Simulation summary

HfTi₂N₃Cl₃ in P2/c, no. 13, temperature: 300 | r²SCAN+rVV10 | lattice thermal conductivity in its best direction at 300 K by the Boltzmann equation in r2SCAN 10.68 W/(m K) | mean lattice thermal conductivity with one isotope of each element at 300 K by the Boltzmann equation in r2SCAN 6.69 W/(m K) | share of the heat-carrying phonons' scattering that is by four-phonon collisions at 300 K by the Boltzmann equation in r2SCAN 10 % | free path beyond which half of the heat is carried at 300 K by the Boltzmann equation in r2SCAN 67.8 nm